Computed values

Task: estimate the HSE06 result for monoclinic Rb$_2$Cu$_2$PdBr$_6$ (C2/m, No. 12).
Answer: calculated least direct gap 1.81 eV and calculated band gap with spin-orbit coupling 1.66 eV

Q: What does r2SCAN give for La2Ir3Si (R-3m)?
A: The electrons per atom (filled shells, La 5d) is 2.3, the band centre from the Fermi level (filled shells, La 5d) is -3.17 eV, the electrons per atom (filled shells, La 4f) is 0.3, the band centre from the Fermi level (filled shells, La 4f) is -2.15 eV, the electrons per atom (filled shells, Ir 5d) is 8.0 and the band centre from the Fermi level (filled shells, Ir 5d) is -2.78 eV.

Task: estimate the r2SCAN result for triclinic CuSeF$_6$ (P$\bar{1}$, No. 2).
Answer: bulk modulus 26 GPa

Task: estimate the r2SCAN result for Zr6RuAs2 (P-62m).
Answer: states at the Fermi level 1.07 per eV per atom

Task: estimate the r2SCAN result for monoclinic Ca$_2$Mn$_2$Ge$_2$N (C2/m, No. 12).
Answer: mean Bader charge (Ca) 1.40 e, mean Bader charge (Mn) 0.61 e, mean Bader charge (Ge) -1.15 e and mean Bader charge (N) -1.71 e

Task: estimate the r2SCAN result for NbRh3 (Pm-3m).
Answer: electrons per atom (filled shells, Nb 4d) 4.0, band centre from the Fermi level (filled shells, Nb 4d) -3.27 eV, electrons per atom (filled shells, Rh 4d) 8.2 and band centre from the Fermi level (filled shells, Rh 4d) -3.06 eV

Task: estimate the r2SCAN result for orthorhombic Hf$_2$Ni$_2$Si$_3$ (Cmcm, No. 63).
Answer: plasma frequency 2.30 eV, rms Fermi velocity 2.77 ×10⁵ m/s, resistivity times mean free path 29.5 ×10⁻¹⁶ Ω m², lowest plasma frequency 1.70 eV, highest plasma frequency 2.61 eV and resistivity times mean free path along best axis 23.0 ×10⁻¹⁶ Ω m²

Q: What does r²SCAN+U give for orthorhombic Li$_5$VCl$_8$ (Cmmm, No. 65)?
A: The net magnetic moment is 0.00 μB/atom.

Q: What does r2SCAN give for trigonal Ba$_5$Ga$_6$F$_2$ (P$\bar{3}$c1, No. 165)?
A: The electron density of states mass is 2.3 m_e, the effective density of conduction states at 300 K is 8.9e+19 per cm³, the distance to the next conduction band is 0.00 eV, the hole mass is 0.85 m_e, the hole density of states mass is 0.85 m_e and the effective density of valence states at 300 K is 2e+19 per cm³.

Task: estimate the r2SCAN result for cubic LiAg$_2$Al (Fm$\bar{3}$m, No. 225).
Answer: electrons per atom (filled shells, Ag 4d) 9.8, band centre from the Fermi level (filled shells, Ag 4d) -5.41 eV, electrons per atom (filled shells, Al 3p) 2.9 and band centre from the Fermi level (filled shells, Al 3p) -2.90 eV

Task: estimate the r2SCAN result for Ca5Ag2Ge (I4/mcm).
Answer: plasma frequency 1.94 eV, rms Fermi velocity 3.19 ×10⁵ m/s, resistivity times mean free path 45.5 ×10⁻¹⁶ Ω m², lowest plasma frequency 1.92 eV, highest plasma frequency 1.97 eV and resistivity times mean free path along best axis 44.7 ×10⁻¹⁶ Ω m²

Q: What does r2SCAN give for orthorhombic LiZn$_2$F$_5$ (Cmcm, No. 63)?
A: The electron mass (along a) is 0.52 m_e, the electron mass (along c) is 0.55 m_e and the electron mass (along b) is 0.58 m_e.